Simulation summary

Q: What does hybrid DFT (HSE06) give for the complex formed by an Al-on-Ge substitution and a Ga-on-Ge substitution in rutile GeO2 (in its lowest form at each charge) (remark: the supercell may bias an open shell's anisotropy; not checked against measurements)?
A: The (0/-1) charge transition level above the VBM at -1.5% hydrostatic volume change is 0.218 eV, the (0/-1) charge transition level above the VBM at +1.5% hydrostatic volume change is 0.256 eV, the ε(0/-1) − E_VBM at -2% biaxial (001) strain is 0.219 eV, the ε(0/-1) − E_VBM at +2% biaxial (001) strain is 0.266 eV, the ε(0/-1) − E_VBM under [100] uniaxial stress at -1% strain is 0.241 eV and the ε(0/-1) − E_VBM under [100] uniaxial stress at +1% strain is 0.247 eV.

Q: What does ωB97M-V/SMD//B3LYP-D4 give for the third transition state in the aqueous cleavage of the Si-Si bond of SiH(OSiH3)(SiH3)-SiH3 (a cluster model of silicon's native oxide) by OH⁻ with N(CH3)4⁺ (3 further explicit waters, etchant at 1 mol/L, its parts already together, associative path; at this point: H transfer)?
A: The partial charge on the central Si from IAO population analysis is 1.18 e and the IAO partial charge of the leaving silicon atom is -0.09 e.

Q: What does hybrid DFT (HSE06) give for the complex formed by a F-on-O substitution and the O vacancy in hexagonal La2O3 (charge -1, spin 1, on the O site with 6 La at a mean 2.73 Å and the O site with 4 La at a mean 2.39 Å, about Cs symmetry, nucleus: La with 6 O at 2.38 to 2.85 Å, 3.68 Å from the atom with the most spin)?
A: The spin density integrated over the atom's Voronoi cell is 0.105 electrons, the p-orbital spin population in the atom's PAW sphere is 0.004 electrons, the integrated d spin density inside the atomic PAW sphere is 0.041 electrons and the atomic f spin population ρf (PAW sphere) is 0.008 electrons.

Task: estimate the r2SCAN molecular dynamics result for one impact of a neutral 50 eV Ar atom on bare (110) face of W (incident along the normal, on a line that passes 1.57 Å from W at the top and 1.69 Å from W at the top, slab at 0 K) (remark: one trajectory, not a mean).
Answer: total kinetic energy of the atoms remaining at the end of the 691 fs trajectory 7.87 eV, final potential energy gain after 691 fs 9.62 eV and dissipated energy E_diss from damping that mimics the surrounding solid (end of run, 691 fs) 19.39 eV